{"compound": "WRuN", "space_group": "P4/nmm, No. 129", "method": "GGA-PBEsol", "c-axis resistivity–mean free path product [10⁻¹⁶ Ω m²]": 16.22}
{"compound": "SnAu5", "space_group": "R32, No. 155", "system": "+1.6% strain applied along the [0001] axis", "method": "GGA-PBEsol", "c-axis resistivity–mean free path product [10⁻¹⁶ Ω m²]": 20.45, "applied uniaxial stress (σ > 0 for tension) [GPa]": 1.911}
{"compound": "PtRuTiSi2", "space_group": "I-4m2, No. 119", "system": "using the ZrRuPtSi2 cell parameters", "method": "GGA-PBEsol", "c-axis resistivity–mean free path product [10⁻¹⁶ Ω m²]": 9.070}
{"compound": "PtCu", "space_group": "P-6m2", "method": "r²SCAN", "c-axis resistivity–mean free path product [10⁻¹⁶ Ω m²]": 13.67}
{"compound": "Ga3Ni2", "space_group": "P-3m1, No. 164", "system": "under biaxial strain of +1% in the (0001) plane", "method": "GGA-PBEsol", "c-axis resistivity–mean free path product [10⁻¹⁶ Ω m²]": 17.56, "average in-plane stress (tensile positive) [GPa]": 2.750}
{"compound": "MoTaCN", "space_group": "P3m1, No. 156", "method": "GGA-PBEsol", "c-axis resistivity–mean free path product [10⁻¹⁶ Ω m²]": 22.93}
{"compound": "AlRu2Mo3", "space_group": "P4/mmm, No. 123", "system": "using the Ta3Ru2Al cell parameters", "method": "GGA-PBEsol", "c-axis resistivity–mean free path product [10⁻¹⁶ Ω m²]": 41.83}
{"compound": "Ag2Na", "space_group": "Fd-3m, No. 227", "system": "+1.5% biaxial strain in (001), no Poisson relaxation", "method": "GGA-PBEsol", "c-axis resistivity–mean free path product [10⁻¹⁶ Ω m²]": 14.00, "strain-induced change in total energy [meV atom⁻¹]": 3.501, "average in-plane stress (tensile positive) [GPa]": 1.773}
{"compound": "W2Al3", "space_group": "I4/mmm", "system": "on the lattice of Ru2Al3", "method": "GGA-PBEsol", "c-axis resistivity–mean free path product [10⁻¹⁶ Ω m²]": 10.57}
{"compound": "Ru2YSi2", "space_group": "I4/mmm, No. 139", "system": "using the LaRu2Si2 cell parameters", "method": "r²SCAN", "c-axis resistivity–mean free path product [10⁻¹⁶ Ω m²]": 11.13}
{"compound": "V2ZrC3", "space_group": "I4/mmm, No. 139", "system": "using the ZrTa2C3 cell parameters", "method": "GGA-PBEsol", "c-axis resistivity–mean free path product [10⁻¹⁶ Ω m²]": 10.18}
{"compound": "3R-calcium digermanide", "method": "GGA-PBEsol", "c-axis resistivity–mean free path product [10⁻¹⁶ Ω m²]": 40.53}
{"compound": "AuLuGe", "space_group": "P63mc, No. 186", "system": "at 12 GPa", "method": "r²SCAN", "c-axis resistivity–mean free path product [10⁻¹⁶ Ω m²]": 134.1}
{"compound": "hcp zinc metal", "space_group": "P63/mmc, No. 194", "method": "GGA-PBEsol", "c-axis resistivity–mean free path product [10⁻¹⁶ Ω m²]": 7.307}
{"compound": "Ti2CuAl", "space_group": "I4/mmm", "method": "GGA-PBEsol", "c-axis resistivity–mean free path product [10⁻¹⁶ Ω m²]": 10.93}
{"compound": "RuO2", "space_group": "P42/mnm", "system": "+3% biaxial strain in the (001) plane", "method": "GGA-PBEsol", "c-axis resistivity–mean free path product [10⁻¹⁶ Ω m²]": 10.15, "strain-induced change in total energy [meV atom⁻¹]": 22.49, "average in-plane stress (tensile positive) [GPa]": 10.52}
{"compound": "AlB2-type TiB2", "space_group": "P6/mmm", "method": "r²SCAN", "c-axis resistivity–mean free path product [10⁻¹⁶ Ω m²]": 26.66}
{"compound": "Sn2CaSb2", "space_group": "P-3m1, No. 164", "method": "GGA-PBEsol", "c-axis resistivity–mean free path product [10⁻¹⁶ Ω m²]": 47.15}
{"compound": "hcp elemental magnesium", "space_group": "P63/mmc, No. 194", "method": "r²SCAN", "c-axis resistivity–mean free path product [10⁻¹⁶ Ω m²]": 9.639}
{"compound": "CoTa2", "space_group": "I4/mcm, No. 140", "method": "r²SCAN", "c-axis resistivity–mean free path product [10⁻¹⁶ Ω m²]": 12.65}
{"compound": "Ta2ZrC3", "space_group": "I4/mmm, No. 139", "method": "r²SCAN", "c-axis resistivity–mean free path product [10⁻¹⁶ Ω m²]": 8.742}
{"compound": "InCuPd2", "space_group": "P-6m2, No. 187", "system": "using the Ag2CuIn cell parameters", "method": "r²SCAN", "c-axis resistivity–mean free path product [10⁻¹⁶ Ω m²]": 12.23}
{"compound": "hcp elemental cadmium", "method": "GGA-PBE", "c-axis resistivity–mean free path product [10⁻¹⁶ Ω m²]": 10.07}
{"compound": "C15 Zn2Zr", "space_group": "Fd-3m, No. 227", "system": "-3% strain applied along the [001] axis", "method": "GGA-PBEsol", "c-axis resistivity–mean free path product [10⁻¹⁶ Ω m²]": 9.883, "strain-induced change in total energy [meV atom⁻¹]": 7.127, "applied uniaxial stress (σ > 0 for tension) [GPa]": -4.844}
{"compound": "hexagonal tungsten monocarbide", "method": "WC", "c-axis resistivity–mean free path product [10⁻¹⁶ Ω m²]": 27.89}
{"compound": "Al4CuPt", "space_group": "I422, No. 97", "method": "GGA-PBEsol", "c-axis resistivity–mean free path product [10⁻¹⁶ Ω m²]": 10.30}
{"compound": "Ni2YP2", "space_group": "I4/mmm, No. 139", "method": "GGA-PBEsol", "c-axis resistivity–mean free path product [10⁻¹⁶ Ω m²]": 12.89}
{"compound": "Ni2CaP2", "space_group": "I4/mmm, No. 139", "system": "using the YNi2P2 cell parameters", "method": "GGA-PBEsol", "c-axis resistivity–mean free path product [10⁻¹⁶ Ω m²]": 9.482}
{"compound": "TaSiC2", "space_group": "P-6m2", "method": "GGA-PBEsol", "c-axis resistivity–mean free path product [10⁻¹⁶ Ω m²]": 8.367}
{"compound": "Ag3Sb", "space_group": "P-3m1, No. 164", "method": "GGA-PBEsol", "c-axis resistivity–mean free path product [10⁻¹⁶ Ω m²]": 11.75}
{"compound": "niccolite (nickel monoarsenide)", "system": "+2% biaxial strain in (0001), no Poisson relaxation", "method": "GGA-PBEsol", "c-axis resistivity–mean free path product [10⁻¹⁶ Ω m²]": 8.013, "strain-induced change in total energy [meV atom⁻¹]": 11.36, "average in-plane stress (tensile positive) [GPa]": 6.125}
{"compound": "ZrNb2C3", "space_group": "P-3m1", "method": "r²SCAN", "c-axis resistivity–mean free path product [10⁻¹⁶ Ω m²]": 13.35}